- Ba2O6RuZn (Fm-3m, no. 225): GGA-PBEsol (remark: not the ground state) lowest optical phonon at the zone centre (negative if imaginary) 116.1 cm⁻¹